formula & case & functional & remark & bond dissociation energy at 0 K [eV] \\
\hline
gas-phase dissociation BH(NMe2) → BH + NMe2 & - & PBE0-D3(BJ)//ωB97X-D3(BJ) & not checked against measurements & 4.90 \\
the gas-phase dissociation SiMe3(OPh) → SiMe3 + OPh & - & B2GP-PLYP-D3(BJ)//ωB97X-D3(BJ) & not checked against measurements; spin-contaminated & 4.51 \\
gas-phase dissociation Ga(O)Me → GaO + CH3 & - & r2SCAN-D4//ωB97X-D3(BJ) & not checked against measurements & 2.73 \\
gas-phase dissociation SiF2(NMe2) → SiF2 + NMe2 & - & PBE0-D3(BJ)//ωB97X-D3(BJ) & not checked against measurements & 2.12 \\
gas-phase dissociation TaEtCl → TaCl + C2H5 & - & ωB97M-V//ωB97X-D3(BJ) & not checked against measurements; a ground state's spin is unsure & 3.17 \\
gas-phase dissociation Al(OEt) → Al + OEt & - & PBE0-D3(BJ)//ωB97X-D3(BJ) & not checked against measurements; a structure keeps a stray imaginary mode & 4.76 \\
gas-phase dissociation HfCp2Cl2 → HfCpCl2 + Cp & - & r2SCAN-D4//ωB97X-D3(BJ) & not checked against measurements & 3.72 \\
gas-phase dissociation PH2Ph → PH2 + Ph & - & CCSD(T)//ωB97X-D3(BJ) & not checked against measurements & 3.50 \\
I atom loss from gaseous MnI2 to form MnI & - & r2SCAN-D4//ωB97X-D3(BJ) & not checked against measurements & 3.24 \\
gas-phase dissociation nOctSH → CH3CH2CH2CH2CH2CH2CH2CH2S + H & parent molecule: 1-octanethiol & r2SCAN-D4//ωB97X-D3(BJ) & not checked against measurements & 3.54 \\
gas-phase dissociation (SiMeCl2)2 → SiMeCl2 + SiMeCl2 & parent molecule: 1,1,2,2-tetrachloro-1,2-dimethyldisilane & B2GP-PLYP-D3(BJ)//ωB97X-D3(BJ) & not checked against measurements & 3.37 \\
the gas-phase dissociation Mo(iPrCp)2 → Mo(iPrCp) + iPrCp & - & PBE0-D3(BJ)//ωB97X-D3(BJ) & not checked against measurements & 5.42 \\
O atom loss from gaseous SnOCl2 to form SnCl2 & - & CCSD(T)//ωB97X-D3(BJ) & not checked against measurements & 2.38 \\
gas-phase dissociation PO(OMe)2 → PO(OMe) + OCH3 & - & B2GP-PLYP-D3(BJ)//ωB97X-D3(BJ) & not checked against measurements & 1.87 \\
ScH2(NH2) → ScH2 + NH2 (gas phase) & - & B2GP-PLYP-D3(BJ)//ωB97X-D3(BJ) & not checked against measurements & 4.42 \\
the gas-phase dissociation PhNHMe → C6H6N (SMILES [NH]c1ccccc1) + CH3 & parent molecule: N-methylaniline & PBE0-D3(BJ)//ωB97X-D3(BJ) & not checked against measurements & 3.05 \\